DFT results

Formula	Space group	Case	Theory	Remark	Result
La₈Ge₃Se₅	R3̄m, #166	neutral selenium vacancy (V_Se) (site 2 of 3), 32-atom supercell, elemental reference states	PET-OMAD-S (machine-learned potential)	-	formation energy 3.99 eV
BiGaZn	F4̄3m, #216	-	SevenNet-0 (machine-learned potential)	-	elastic constant C11 52.48 GPa; elastic constant C12 40.59 GPa; elastic constant C44 -1.99 GPa
BiZnSrH(112̄0) surface	P3m1, #156	11.2 Å slab	r2SCAN	-	ionization potential 4.36 eV
β-diplatinum silicide	-	-	optB86b-vdW	doubtful	density of states within about 0.4 eV of the Fermi level 0.230 states/eV per atom
RhSr₂BaO₅	Immm, #71	-	HSE06	-	density of states within about 0.4 eV of the Fermi level 0.075 states/eV per atom; spin polarisation near the Fermi level -98.48 %; largest spin moment on one atom 0.584 μB
ScTe	P63/mmc	Cu substituting for Sc, 1 in 16	r2SCAN	-	density of states within about 0.4 eV of the Fermi level 0.602 states/eV per atom
V5Sb4	I4/m	(110) surface, 13.8 Å film	optPBE-vdW	doubtful: it includes the strain energy of another functional's geometry	surface energy 0.63 J/m2
Pt2PdSn6	P-3m1	(10-10) surface, 3.9 Å film	r2SCAN	doubtful: it includes the strain energy of another functional's geometry	surface energy 0.83 J/m2